DFT results

Crystal & Symmetry & System & measured & Theory & Remark & Formation energy from the elements [eV atom⁻¹] \\
\hline
SnGe$_6$C & P3m1 & - & - & PET-OMat-S (machine-learned potential) & - & 0.3 \\
Ti$_2$ZrV$_2$N$_5$ & Cm & - & - & PET-OMat-S (machine-learned potential) & - & -1.4 \\
NiGeS2 & P-3m1 & - & - & RPBE & doubtful: it includes the strain energy of another functional's geometry & 0.0 \\
chalcopyrite AlCuSe$_2$ & - & - & - & PBE & - & -0.6 \\
PrFe3Ni7 & R-3c & - & - & PBE & - & 0.2 \\
Fe2Pd4GeSi & P4/mmm & - & - & PBEsol & not the ground state; doubtful: it includes the strain energy of another functional's geometry & -0.2 \\
AlSc$_5$N$_6$ & C2/m & - & - & PBE & doubtful: it includes the strain energy of another functional's geometry & -1.8 \\
ZrBaSe$_3$ & P6$_3$/mmc & - & - & PET-OMat-S (machine-learned potential) & - & -1.6 \\
SnGeSi$_{12}$ & R3m & - & - & PBEsol & - & 0.1 \\
Ni$_6$PtPd & Pmm2 & ferromagnetic & - & PBEsol & - & 0.0 \\
CoNiAl2 & P2/m & - & - & PET-OMat-S (machine-learned potential) & - & -0.6 \\
S1 Se1 Sn2 Te2 & No. 156 & - & - & PBE+D3(BJ) & - & -0.2 \\
Zn$_3$CdO$_4$ & P3m1 & - & - & PW91 & - & -1.5 \\
HfSi$_2$O$_6$ & C2 & - & - & PBE & doubtful: it includes the strain energy of another functional's geometry & -2.9 \\
YNa$_2$Se$_2$F & Cmmm & - & - & PBEsol & - & -1.9 \\
TaWCN & Pmm2 & - & - & SCAN & doubtful: it includes the strain energy of another functional's geometry & -0.6 \\
Cd2Hg3Se2Te3 & Cm & - & - & r2SCAN & - & -0.4 \\
AlInSc$_3$N$_5$ & R3m & - & - & LDA & doubtful: it includes the strain energy of another functional's geometry & -1.7 \\
Hg$_3$Cd$_3$BeS$_7$ & R3m & - & - & PET-OMat-S (machine-learned potential) & - & -0.4 \\
La2Au4AgAl & R-3m & - & - & optB86b-vdW & doubtful: it includes the strain energy of another functional's geometry & -0.6 \\
PdNiSi4 & R-3m & - & - & PBE & doubtful: it includes the strain energy of another functional's geometry & -0.2 \\
SbO$_2$ & I4$_1$/amd & - & Sb2O4 (phase not stated): formation enthalpy -907.5 kJ/mol, or -1.568 eV/atom (298 K) & PBEsol & - & -1.3 \\
GaAlN2 & R3m & - & - & PBE+D3(BJ) & - & -1.0 \\
Sc$_2$YN$_3$ & Immm & - & - & PBE & doubtful: it includes the strain energy of another functional's geometry & -1.8 \\
HfNbO4 & P2_1 & - & - & r2SCAN & doubtful: it includes the strain energy of another functional's geometry & -3.3 \\
Sn$_3$N$_4$ & P31c & - & - & SevenNet-l3i5 (machine-learned potential) & - & 0.3 \\
BiCs$_2$SbO$_4$ & C2 & 33% unlike-species pairs, C2 ordering & - & r2SCAN & doubtful: it includes the strain energy of another functional's geometry & -1.6 \\
SnRu$_2$CaO$_6$ & R32 & - & - & PBEsol & doubtful: it includes the strain energy of another functional's geometry & -1.4 \\
HfSe$_2$ & Pca2$_1$ & - & - & LAK & doubtful: it includes the strain energy of another functional's geometry & -1.2 \\
Au$_4$N$_3$Cl$_3$ & C2 & - & - & PBE & - & 0.8 \\
WMoN2 & Pmm2 & - & - & LDA & doubtful: it includes the strain energy of another functional's geometry & -0.6 \\
In4PAs3 & I-42m & - & - & PBEsol & - & -0.2 \\